Relaxed structures from a DFT study of Si on Ga's site near the interface of SiO2 on the polar faces of GaN

They can include metastable forms and reference structures, such as a clean host or a free molecule. Learned potentials proposed many of the starting structures, and made any amorphous part.

A periodic cell (Ga157H12N150O146Si67, charge +1), relaxed in HSE06:
532
Lattice="11.0371 11.4701 0 -11.9201 11.4701 0 0.483 -0.349 25.1699" pbc="T T T"
N -9.174 8.862 0.448
N -3.02 7.218 0.516
N 2.305 8.861 0.452
N -3.461 18.686 0.516
N -6.887 11.129 0.618
N 4.594 11.128 0.623
N -2.098 4.197 0.714
N 3.222 5.745 0.73
N 0.12 6.493 0.732
N -6.068 8.024 0.7
N 5.411 8.023 0.705
N -2.54 15.667 0.715
N 2.781 17.216 0.726
N -0.322 17.964 0.73
N -0.769 9.576 0.838
N -5.673 16.362 0.757
N 5.805 16.362 0.755
N -1.211 21.046 0.839
N -1.168 1.201 0.921
N 1.009 3.481 0.863
N -3.76 10.365 0.861
N 7.719 10.364 0.864
N -10.03 11.944 0.858
N 1.449 11.942 0.861
N -1.609 12.671 0.919
N -4.725 13.409 0.913
N 6.754 13.407 0.916
N 0.568 14.95 0.861
N -7.811 14.203 0.978
N 3.667 14.202 0.978
Ga -7.406 9.362 1.224
Ga 4.072 9.362 1.223
Ga -3.467 5.447 1.268
Ga 1.881 7.075 1.273
Ga -1.226 7.748 1.26
Ga -4.281 8.559 1.33
Ga 7.201 8.557 1.327
Ga -10.449 10.101 1.32
Ga 1.029 10.1 1.323
Ga -3.908 16.916 1.269
Ga 1.44 18.546 1.27
Ga -1.666 19.217 1.26
Ga -2.503 2.445 1.445
Ga 2.762 4.007 1.444
Ga -0.357 4.752 1.369
Ga 4.997 6.212 1.376
Ga -5.164 11.596 1.394
Ga 6.315 11.595 1.398
Ga -8.202 12.365 1.361
Ga 3.276 12.365 1.363
Ga -2.945 13.914 1.444
Ga 2.321 15.478 1.441
Ga -0.797 16.222 1.369
Ga 4.555 17.685 1.376
Ga 0.562 1.714 1.505
Ga -2.025 10.901 1.5
Ga 9.454 10.901 1.502
Ga 0.121 13.185 1.504
Ga -6.043 14.668 1.534
Ga 5.435 14.669 1.532
N -7.39 9.328 3.226
N 4.088 9.328 3.229
N -0.334 4.733 3.328
N -3.423 5.506 3.261
N -6.496 6.266 3.318
N 4.983 6.265 3.32
N 1.898 7.057 3.263
N -1.23 7.785 3.251
N -4.291 8.546 3.285
N 7.189 8.545 3.285
N -10.46 10.079 3.285
N 1.022 10.078 3.29
N -8.245 12.37 3.341
N 3.236 12.368 3.346
N -0.776 16.204 3.328
N -3.865 16.977 3.267
N 1.454 18.527 3.256
N -1.674 19.255 3.254
N 0.581 1.687 3.427
N -2.529 2.448 3.398
N 2.765 3.99 3.381
N -2.062 10.854 3.425
N 9.414 10.854 3.429
N -5.171 11.601 3.355
N 6.308 11.598 3.363
N 0.14 13.156 3.426
N -2.971 13.918 3.398
N 5.423 14.671 3.447
N 2.323 15.457 3.376
N -6.055 14.674 3.45
Ga 0.115 6.532 3.903
Ga -2.976 7.27 3.937
Ga -6.068 8.059 3.923
Ga 5.411 8.059 3.903
Ga -9.132 8.825 3.931
Ga 2.347 8.826 3.934
Ga -0.739 9.549 3.948
Ga 2.772 17.25 3.949
Ga -0.323 18.002 3.905
Ga -3.416 18.74 3.939
Ga -1.178 21.019 3.947
Ga -1.192 1.18 4.026
Ga 0.996 3.483 3.999
Ga -2.108 4.252 3.964
Ga -5.166 5.009 3.98
Ga 3.215 5.78 3.952
Ga -3.845 10.324 3.971
Ga 7.634 10.321 3.973
Ga -6.937 11.087 3.962
Ga 4.541 11.087 3.965
Ga -10.011 11.855 3.966
Ga 1.466 11.856 3.967
Ga -1.634 12.649 4.025
Ga -4.732 13.38 4.012
Ga 6.747 13.382 4.01
Ga -7.84 14.158 4.004
Ga 3.639 14.16 4.005
Ga 0.556 14.953 3.998
Ga -2.547 15.719 3.963
Ga -5.608 16.478 3.983
N 0.998 3.468 5.933
N -2.109 4.25 5.916
N -5.177 5.007 5.928
N 3.236 5.773 5.911
N 0.126 6.526 5.88
N -2.974 7.282 5.902
N -6.056 8.054 5.897
N 5.423 8.056 5.882
N -9.131 8.831 5.895
N 2.359 8.832 5.91
N -0.727 9.56 5.904
N -3.844 10.328 5.929
N 7.63 10.317 5.942
N -6.935 11.093 5.927
N 4.544 11.082 5.943
N -10.027 11.854 5.921
N 1.453 11.853 5.923
N 6.731 13.389 5.948
N 0.553 14.936 5.931
N -2.553 15.721 5.916
N -5.624 16.487 5.943
N 2.783 17.236 5.897
N -0.322 17.998 5.882
N -3.426 18.755 5.915
N -1.175 21.029 5.903
N -1.635 12.638 5.974
N 9.842 12.634 5.976
N -4.75 13.395 5.951
N -7.845 14.168 5.957
N 3.634 14.163 5.958
Ga -0.334 4.735 6.527
Ga 1.899 7.04 6.498
Ga -1.211 7.795 6.534
Ga -2.064 10.822 6.541
Ga 9.415 10.819 6.541
Ga -2.982 13.925 6.534
Ga 8.497 13.928 6.533
Ga -0.774 16.205 6.527
Ga 1.461 18.512 6.502
Ga -1.653 19.266 6.534
Ga 0.595 1.675 6.562
Ga 2.751 3.997 6.551
Ga -3.428 5.514 6.589
Ga 4.987 6.294 6.557
Ga 7.17 8.545 6.554
Ga -4.294 8.551 6.566
Ga -7.369 9.313 6.57
Ga 4.121 9.303 6.558
Ga 1.015 10.086 6.573
Ga -5.166 11.603 6.564
Ga 6.315 11.607 6.56
Ga -8.27 12.364 6.552
Ga 3.206 12.365 6.553
Ga 0.152 13.146 6.564
Ga -6.067 14.693 6.552
Ga 5.414 14.693 6.551
Ga 2.306 15.468 6.554
Ga -3.866 16.979 6.587
Ga 4.539 17.747 6.568
Ga 0.573 21.553 6.572
N 1.928 7.043 8.428
N 1.474 18.514 8.43
N 0.607 1.668 8.521
N 2.734 4.03 8.495
N -0.337 4.714 8.472
N -1.214 7.798 8.489
N -4.283 8.559 8.531
N -7.356 9.315 8.546
N -2.035 10.806 8.492
N 9.412 10.79 8.494
N -5.157 11.617 8.521
N 6.325 11.607 8.518
N 3.212 12.34 8.508
N -8.278 12.375 8.504
N 0.172 13.131 8.523
N -3 13.924 8.462
N 8.479 13.922 8.461
N -6.084 14.733 8.502
N 5.4 14.697 8.498
N 2.277 15.471 8.495
N -0.783 16.183 8.472
N 4.542 17.742 8.531
N -1.692 19.272 8.492
N 0.565 21.56 8.55
N -3.448 5.509 8.553
N 5.03 6.422 8.58
N 7.054 8.514 8.576
N 4.237 9.21 8.599
N 1.044 10.08 8.553
N -3.891 16.979 8.552
Ga 0.15 6.517 8.998
Ga -1.65 12.641 9.007
Ga 9.823 12.638 9.004
Ga -0.295 17.99 8.995
Ga -2.108 4.221 9.123
Ga 2.332 8.77 9.148
Ga -6.933 11.132 9.119
Ga 4.569 11.131 9.127
Ga -4.76 13.428 9.123
Ga 6.724 13.426 9.123
Ga -7.871 14.199 9.058
Ga 3.61 14.189 9.056
Ga -2.545 15.685 9.124
Ga 1.888 20.264 9.137
Ga 0.977 3.462 9.18
Ga 3.207 5.789 9.174
Ga -2.97 7.285 9.192
Ga -6.02 8.025 9.2
Si 5.46 8.033 9.176
Ga -0.724 9.54 9.204
Ga -3.803 10.343 9.158
Ga 7.655 10.347 9.166
Ga -10.013 11.863 9.223
Ga 1.469 11.862 9.233
Ga 0.534 14.926 9.183
Ga -5.644 16.471 9.246
Ga 5.818 16.456 9.234
Ga 2.767 17.24 9.171
Ga -3.425 18.738 9.201
Ga -1.177 21.009 9.209
N 0.223 6.52 10.862
N -1.686 12.653 10.881
N 9.791 12.651 10.879
N -7.934 14.226 10.939
N 3.544 14.222 10.937
N -0.227 17.989 10.858
N 5.484 8.049 10.991
N -2.124 4.204 11.061
N 3.221 5.764 11.085
N 2.373 8.793 11.091
N -3.736 10.369 11.104
N 7.738 10.372 11.102
N -6.946 11.149 11.1
N 4.539 11.148 11.1
N -4.798 13.43 11.069
N 6.68 13.43 11.067
N -2.568 15.676 11.06
N 2.781 17.234 11.094
N 1.929 20.27 11.084
N 0.895 3.429 11.2
N -2.971 7.271 11.167
N -5.996 8.051 11.218
N -0.685 9.485 11.242
N 0.451 14.897 11.204
N -5.705 16.427 11.244
N 5.771 16.426 11.246
N -3.419 18.738 11.166
N -1.134 20.951 11.246
N -9.992 11.874 11.277
N 1.492 11.873 11.285
Ga 4.123 9.343 11.403
Ga -7.352 9.339 11.463
Ga -0.38 4.842 11.599
Ga -0.819 16.311 11.597
Ga 0.434 1.571 11.689
Ga -1.135 7.594 11.664
Ga -1.941 10.908 11.665
Ga 9.545 10.91 11.667
Ga -5.121 11.628 11.687
Ga 6.362 11.643 11.695
Ga -8.174 12.512 11.728
Ga 3.305 12.522 11.743
Ga -0.01 13.041 11.7
Ga -2.998 13.881 11.651
Ga 8.48 13.885 11.652
Ga -6.205 14.579 11.72
Ga 5.273 14.593 11.715
Ga -1.571 19.061 11.669
Ga 2.712 3.987 11.776
Ga -3.464 5.451 11.761
Ga 1.885 6.991 11.785
Ga 7.276 8.625 11.831
Ga 2.272 15.467 11.78
Ga -3.898 16.913 11.77
Ga 1.449 18.469 11.773
Ga 4.904 6.25 11.912
Ga -4.211 8.621 11.875
Ga 1.089 10.037 11.926
Ga 0.655 21.501 11.92
Ga 4.467 17.739 11.954
O -0.858 6.047 13.045
O -1.312 17.519 13.041
O -0.953 11.811 13.165
O 10.524 11.8 13.162
O -7.045 13.523 13.197
O 4.426 13.521 13.197
H 2.744 3.94 13.303
H 1.678 6.926 13.297
H 2.286 15.392 13.308
H 1.215 18.407 13.284
O -5.268 11.32 13.427
O 6.191 11.337 13.43
O 8.491 13.435 13.406
O -2.968 13.468 13.412
O -3.297 5.308 13.548
O 7.291 8.934 13.622
O -3.743 16.776 13.555
O 4.785 6.486 13.715
O -4.075 8.955 13.662
O -9.996 9.771 13.661
O 1.471 9.759 13.663
O 4.343 17.852 13.776
Si -1.879 5.574 14.236
Si -2.089 12.405 14.236
Si 9.379 12.381 14.229
Si -2.323 17.049 14.241
Si -4.4 10.37 14.385
Si 7.044 10.359 14.37
O -2.971 11.127 14.717
O 8.501 11.08 14.678
Si -6.97 13.886 14.806
Si 4.503 13.892 14.806
O -1.339 4.234 14.931
O 3.121 8.062 14.94
O -5.877 15.104 14.875
O 5.609 15.095 14.875
O 2.707 19.534 14.916
Si -9.095 9.486 14.951
Si 2.37 9.49 14.957
O -7.926 10.622 14.972
O 3.543 10.62 14.969
O -1.778 15.722 14.952
Si 3.931 6.677 15.086
Si 3.484 18.133 15.116
O 2.855 5.455 15.246
O -1.858 6.809 15.278
O -8.423 14.361 15.327
O 3.055 14.38 15.324
O 2.372 16.946 15.306
O -2.308 18.295 15.27
O -0.907 1.666 15.442
O -1.333 13.154 15.449
O 0.975 3.494 15.644
O -5.363 10.249 15.694
O 6.1 10.248 15.691
O -6.497 12.66 15.728
O 4.967 12.661 15.729
O 0.532 14.974 15.68
Si -0.59 3.192 15.908
Si 2.486 4.019 15.897
Si -1.032 14.676 15.928
Si 2.043 15.491 15.927
O -4.107 5.823 16.029
Si -6.733 11.071 15.977
Si 4.731 11.074 15.978
O -4.543 17.286 16.03
Si -5.147 15.765 16.167
Si 6.331 15.77 16.164
O 1.514 9.582 16.307
O 1.08 21.032 16.3
Si -2.961 6.926 16.442
Si -3.404 18.397 16.442
O -6.694 6.763 16.527
O 4.8 6.756 16.491
O -3.291 8.501 16.666
O 8.181 8.503 16.66
O -4.026 14.742 16.7
O 7.459 14.752 16.697
O -0.989 9.855 16.862
O -1.429 21.32 16.851
O -6.3 15.898 17.3
O 5.18 15.898 17.299
O -1.13 3.337 17.444
O 2.59 4.157 17.477
Si -2.464 9.632 17.498
Si 0.48 9.584 17.518
Si 9.016 9.632 17.489
O -7.219 10.794 17.49
O 4.247 10.798 17.492
O -1.582 14.814 17.46
O 2.175 15.587 17.509
Si 0.042 21.048 17.508
O -3.376 10.953 17.687
O 8.104 10.954 17.674
Si 5.269 5.927 17.83
Si 4.828 17.389 17.849
O -2.363 6.449 17.864
O -2.806 17.922 17.863
Si -2.655 3.188 18.033
Si -3.108 14.658 18.042
O 0.529 8.157 18.304
O 0.083 19.624 18.299
O -10.586 10.783 18.527
O 0.89 10.786 18.54
O -4.875 6.407 18.68
O 6.599 6.421 18.665
O -3.347 13.275 18.819
O 8.139 13.273 18.806
Si 2.743 4.868 18.899
O 4.054 5.828 18.881
Si 2.305 16.327 18.918
O 3.621 17.279 18.91
O -2.1 9.19 19.018
O 9.377 9.19 19.009
Si -7.032 11.271 19.025
Si 4.443 11.279 19.026
Si -3.908 11.774 18.996
Si 7.572 11.775 18.983
O -3.115 4.342 19.083
Si -3.343 5.949 19.058
O 5.985 11.732 19.149
O -3.575 15.819 19.081
Si -3.793 17.426 19.053
O 1.458 5.793 19.224
O -5.494 11.728 19.162
O 1.017 17.261 19.212
O -7.922 12.603 19.279
O 3.555 12.611 19.287
Si 0.989 7.293 19.6
Si 0.543 18.759 19.593
O 2.927 3.637 19.908
O 2.469 15.111 19.947
O -7.447 10.026 20.003
O 4.034 10.034 20.006
Si -10.724 11.323 20.055
Si 0.753 11.322 20.068
O 2.265 8.04 20.246
O 1.816 19.507 20.244
O 1.649 1.393 20.267
O -3.318 11.079 20.341
O 8.159 11.079 20.329
O 1.206 12.861 20.282
Si -8.788 13.556 20.271
Si 2.686 13.556 20.286
O -2.877 6.602 20.45
Si -2.045 10.096 20.366
Si 9.434 10.098 20.356
O -3.329 18.08 20.446
O -0.777 11.083 20.506
O 10.702 11.086 20.491
O -0.7 18.599 20.642
O -0.252 7.137 20.651
Si -8.609 9.364 20.935
Si 2.874 9.367 20.94
O -9.788 10.462 21.042
O 1.693 10.461 21.052
Si -1.718 7.356 21.293
Si -2.163 18.827 21.286
O -2.016 8.939 21.477
O -2.455 20.412 21.469
O -7.968 13.66 21.657
O 3.513 13.655 21.668
O -6.574 11.521 22.351
O 4.913 11.519 22.353
O -8.237 8.923 22.462
O 3.246 8.925 22.466
O -1.832 6.757 22.82
Si -7.097 12.959 22.804
Si 4.387 12.955 22.811
O -2.278 18.227 22.813
O -5.753 8.969 23.429
O 5.727 8.968 23.435
O 4.933 4.504 23.51
O 1.137 7.649 23.531
O 4.491 15.971 23.506
O 0.69 19.123 23.53
O -1.691 2.24 23.634
O -0.418 4.606 23.56
O 2.337 5.045 23.577
O -5.889 13.728 23.573
O -2.13 13.713 23.633
O 5.591 13.725 23.582
O -0.861 16.08 23.56
O 1.895 16.518 23.574
O -3.112 4.423 23.653
O -4.506 6.573 23.666
O 6.971 6.572 23.668
O -3.553 15.895 23.656
O 1.119 1.185 23.754
O 4.271 6.928 23.827
O -3.164 8.642 23.846
O 8.317 8.64 23.848
Si 2.305 8.7 23.786
Ga -5.876 10.71 23.788
Ga 5.606 10.71 23.792
O -4.132 11.23 23.831
O 7.35 11.229 23.834
O 0.681 12.652 23.755
O 3.831 18.397 23.822
Si 1.861 20.173 23.784
Ga 0.774 5.901 23.937
Si -2.952 7.057 23.944
O -9.811 10.206 23.883
O 1.667 10.201 23.888
O -1.571 10.656 23.851
O 9.91 10.654 23.853
Ga 0.333 17.374 23.936
Si -3.394 18.525 23.942
O -8.226 12.525 23.955
O 3.258 12.513 23.96
Ga -5.314 15.482 23.968
Ga 6.164 15.484 23.969
Ga -0.625 0.897 24.112
Si -1.684 3.778 24.059
Si 3.783 5.395 24.102
Si -5.742 7.567 24.1
Si 5.736 7.566 24.104
Ga -1.065 12.367 24.111
Si -2.124 15.25 24.06
Si 3.342 16.865 24.098
Si -3.036 10.173 24.262
Si 8.445 10.171 24.264
Si -9.602 11.754 24.268
Si 1.878 11.75 24.271
H 1.503 3.076 25.012
H -0.341 9.35 24.993
H 1.06 14.546 25.009
H -0.786 20.819 24.994
H -4.271 13.024 25.058
H 7.208 13.021 25.061
H -7.248 13.87 25.134
H 4.232 13.867 25.134
